Calculated properties

| crystal | case | functional | remark | result |
|---|---|---|---|---|
| CH₃C(O)₂CHC(CH₂)O + O → CH₃C(O)₂CHC(CH)O + OH reaction with all species adsorbed on Ru(101̄5) | - | harmonic transition-state theory on optB88-vdW//rev-vdW-DF2 | the same calculation in rev-vdW-DF2 missed its lab check on barriers | log10(kf/s⁻¹) at 200 °C, per site at unit coverages -5.7; log10(kf/s⁻¹) at 300 °C, per site at unit coverages -2.5; log10(kf/s⁻¹) at 400 °C, per site at unit coverages -0.1; log10 of the reverse rate constant in s⁻¹ at 300 °C, per site at unit coverages 4.0 |
| C₂H₂ + O → CHC + OH reaction with all species adsorbed on Rh(111) | - | harmonic transition-state theory on rev-vdW-DF2 | this method missed its lab check on barriers | log10(kf/s⁻¹) at 200 °C, per site at unit coverages -3.4; log10(kf/s⁻¹) at 300 °C, per site at unit coverages -0.4; log10(kf/s⁻¹) at 400 °C, per site at unit coverages 1.7; log10 of the reverse rate constant in s⁻¹ at 300 °C, per site at unit coverages 3.7 |
| Ir(111)-mediated conversion of Ir(acac)(CO)₂* to Ir(CO)₂* and acac* | acac: acetylacetonate | harmonic transition-state theory on r2SCAN+rVV10//rev-vdW-DF2 | the same calculation in rev-vdW-DF2 missed its lab check on barriers; a much lower path may exist; DFT didn't follow the whole path | lg(k_fwd/s⁻¹) at 200 °C 0.5; lg(k_fwd/s⁻¹) at 300 °C 2.6; lg(k_fwd/s⁻¹) at 400 °C 4.0; log10 of the reverse rate constant in s⁻¹ at 300 °C, per site at unit coverages 5.5; log10 of the reaction probability per gas-surface collision at 300 °C 0.0 |
| splitting of AlH₂(N(CH₃)₃)* into AlH₂* and N(CH₃)₃* on the Al/Ir termination of IrAl(110) | - | harmonic transition-state theory on r2SCAN+rVV10//rev-vdW-DF2 | the same calculation in rev-vdW-DF2 missed its lab check on barriers; a bond is so stretched that an adsorbate may be little more than its pieces; only an estimate, as no saddle converged | lg(k_fwd/s⁻¹) at 200 °C 4.0; lg(k_fwd/s⁻¹) at 300 °C 5.7; lg(k_fwd/s⁻¹) at 400 °C 7.0; log10 of the reverse rate constant in s⁻¹ at 300 °C, per site at unit coverages 7.3 |
| the reaction Al(CH3)2Cl2* → Al(CH3)2Cl* + Cl* on Al-terminated RuAl(100) | - | harmonic transition-state theory on r2SCAN+rVV10//rev-vdW-DF2 | the same calculation in rev-vdW-DF2 missed its lab check on barriers | lg(k_fwd/s⁻¹) at 200 °C 11.7; lg(k_fwd/s⁻¹) at 300 °C 12.0; lg(k_fwd/s⁻¹) at 400 °C 12.2; log10 of the reverse rate constant in s⁻¹ at 300 °C, per site at unit coverages 10.5 |
| the reaction HCOOH* → CHOH* + O* on Mo(110) precovered with 10.7 O per nm² | 1.12 nm² cell | harmonic transition-state theory on rev-vdW-DF2 | this method missed its lab check on clean surfaces' barriers; the layer rearranges into a lower form than its reference; the layer has a lower arrangement that the search missed; the barrier may be far too high, as the path may not begin at the reactant's lowest pose; counts from the reactant's rearranged layer; the top may be too high, as its layer is in a higher form than the reactant's | lg(k_fwd/s⁻¹) at 200 °C 0.5; lg(k_fwd/s⁻¹) at 300 °C 2.6; lg(k_fwd/s⁻¹) at 400 °C 4.1 |
| MoI₂* dissociation to MoI* + I* over the hexagonal MoSi₂(101̄1) surface with Si termination | - | harmonic transition-state theory on RPBE//rev-vdW-DF2 | the surface itself rearranges | lg(k_fwd/s⁻¹) at 200 °C 8.7; lg(k_fwd/s⁻¹) at 300 °C 9.3; lg(k_fwd/s⁻¹) at 400 °C 9.7; log10 of the reverse rate constant in s⁻¹ at 300 °C, per site at unit coverages 7.9 |
| reaction HCl* → Cl* + H* on Si-terminated C54-TiSi2(111) precovered with 10.3 Cl per nm² | 1.36 nm² cell | harmonic transition-state theory on r2SCAN+rVV10//rev-vdW-DF2 | the same calculation in rev-vdW-DF2 missed its lab check on clean surfaces' barriers; the surface itself rearranges; the layer rearranges into a lower form than its reference; an adsorbed state may be short-lived; the layer has a lower arrangement that the search missed; counts from the reactant's rearranged layer; may include a further rebuilding of the surface; the saddle is mainly another motion than the bond's breaking | lg(k_fwd/s⁻¹) at 200 °C 4.7; lg(k_fwd/s⁻¹) at 300 °C 5.9; lg(k_fwd/s⁻¹) at 400 °C 6.7; log10 of the reverse rate constant in s⁻¹ at 300 °C, per site at unit coverages 0.1 |
| AlCl₃* + NiCl₂* → AlCl₄* + NiCl* on NiAl(110) (Al/Ni termination) | - | harmonic transition-state theory on RPBE//rev-vdW-DF2 | only an estimate, as no saddle converged; further bonds break past the saddle | log10(kf/s⁻¹) at 200 °C, per site at unit coverages 4.1; log10(kf/s⁻¹) at 300 °C, per site at unit coverages 5.4; log10(kf/s⁻¹) at 400 °C, per site at unit coverages 6.3; log10 of the reverse rate constant in s⁻¹ at 300 °C, per site at unit coverages 9.0 |
| reaction MoBr* → Mo* + Br* on Mo/N-terminated β-Mo2N(001) | - | harmonic transition-state theory on RPBE//rev-vdW-DF2 | - | lg(k_fwd/s⁻¹) at 200 °C 5.6; lg(k_fwd/s⁻¹) at 300 °C 6.8; lg(k_fwd/s⁻¹) at 400 °C 7.6; log10 of the reverse rate constant in s⁻¹ at 300 °C, per site at unit coverages 11.5 |
| CH₂C(O)CHC(CH)O + O → CH₂C(O)CHC(C)O + OH reaction with all species adsorbed on Co(0001) | - | harmonic transition-state theory on r2SCAN+rVV10//rev-vdW-DF2 | the same calculation in rev-vdW-DF2 missed its lab check on barriers; its magnetic state may differ from rev-vdW-DF2's | log10(kf/s⁻¹) at 200 °C, per site at unit coverages -1.1; log10(kf/s⁻¹) at 300 °C, per site at unit coverages 1.4; log10(kf/s⁻¹) at 400 °C, per site at unit coverages 3.2; log10 of the reverse rate constant in s⁻¹ at 300 °C, per site at unit coverages 4.5 |
| loss of one H atom from adsorbed BHF to the Pt(111) surface, leaving BF* and H* | - | harmonic transition-state theory on r2SCAN+rVV10//rev-vdW-DF2 | the same calculation in rev-vdW-DF2 missed its lab check on barriers; the saddle is mainly another motion than the bond's breaking | lg(k_fwd/s⁻¹) at 200 °C 11.8; lg(k_fwd/s⁻¹) at 300 °C 11.8; lg(k_fwd/s⁻¹) at 400 °C 11.9; log10 of the reverse rate constant in s⁻¹ at 300 °C, per site at unit coverages -2.0 |
| reaction Al(Cp)* → Al* + (Cp)* on Al/Co-terminated CoAl(110) | - | harmonic transition-state theory on optB88-vdW//rev-vdW-DF2 | the same calculation in rev-vdW-DF2 missed its lab check on barriers | lg(k_fwd/s⁻¹) at 200 °C 1.9; lg(k_fwd/s⁻¹) at 300 °C 3.7; lg(k_fwd/s⁻¹) at 400 °C 4.9; log10 of the reverse rate constant in s⁻¹ at 300 °C, per site at unit coverages 9.2; log10 of the reaction probability per gas-surface collision at 300 °C 0.0 |
| reaction Ta((CH3)3CNH)N* → Ta((CH3)3CN)N* + H* on N-terminated ε-TaN(10-11) | - | harmonic transition-state theory on RPBE//rev-vdW-DF2 | the barrier may be too low, as DFT didn't follow the whole path | lg(k_fwd/s⁻¹) at 200 °C 10.4; lg(k_fwd/s⁻¹) at 300 °C 11.0; lg(k_fwd/s⁻¹) at 400 °C 11.5; log10 of the reverse rate constant in s⁻¹ at 300 °C, per site at unit coverages 3.5 |
| splitting of BH₂N(CH₃)₂* into co-products N(CH₃)₂* and BH₂* on the (110) face of tungsten | - | harmonic transition-state theory on r2SCAN+rVV10//rev-vdW-DF2 | the same calculation in rev-vdW-DF2 missed its lab check on barriers; the barrier may be too low, as DFT didn't follow the whole path | lg(k_fwd/s⁻¹) at 200 °C 2.3; lg(k_fwd/s⁻¹) at 300 °C 4.4; lg(k_fwd/s⁻¹) at 400 °C 5.9; log10 of the reverse rate constant in s⁻¹ at 300 °C, per site at unit coverages 4.6; log10 of the reaction probability per gas-surface collision at 300 °C 0.0 |
| the reaction Ni(CH2CHCH2)(Cp)* → Ni(CH2CHCH2)* + (Cp)* on Si-terminated NiSi2(111) | - | harmonic transition-state theory on r2SCAN+rVV10//rev-vdW-DF2 | the same calculation in rev-vdW-DF2 missed its lab check on barriers; DFT didn't follow the whole path | lg(k_fwd/s⁻¹) at 200 °C 7.0; lg(k_fwd/s⁻¹) at 300 °C 8.1; lg(k_fwd/s⁻¹) at 400 °C 8.8; log10 of the reverse rate constant in s⁻¹ at 300 °C, per site at unit coverages -3.7; log10 of the reaction probability per gas-surface collision at 300 °C 0.0 |
| surface reaction AlH(CH₃)₂I* → Al(CH₃)₂I* + H* on the Al-terminated γ-TiAl(110) surface | - | harmonic transition-state theory on optB88-vdW//rev-vdW-DF2 | the same calculation in rev-vdW-DF2 missed its lab check on barriers; an adsorbate has partly split; a reactant or product has no intact minimum | lg(k_fwd/s⁻¹) at 200 °C 13.0; lg(k_fwd/s⁻¹) at 300 °C 13.1; lg(k_fwd/s⁻¹) at 400 °C 13.1 |